DFT results

Within DFT (r2SCAN), Y migration by the vacancy mechanism in RuAl (Pm-3m) (on Ru's site, paired with a vacancy of Ru) (remark: not checked against measurements) is found to have a binding energy of the solute–vacancy pair (positive values mean binding) of 0.25 eV.
Within r2SCAN ΔSCF, interstitial O neighboring a substitutional Sb impurity at the Si site in zinc-blende SiGe (F-43m, cubic) (an ordered alloy, charge -1, atom: Sb with 4 Ge at 2.59 to 2.63 Å and 1 O at 2.63 Å, part of the defect) (remark: such values missed their lab check, which had only other elements; one k-point can split like atoms by about 0.3 eV) is found to have a ΔEB(Sb 3d) relative to Sb_Si (q = +1) of -0.68 eV, an initial-state term of ΔEB(Sb 3d) (reference: Sb on the Si site, defect charge +1) of -0.67 eV and a core-hole screening contribution to the Sb 3d binding-energy shift with respect to substitutional Sb_Si with charge +1 of -0.01 eV.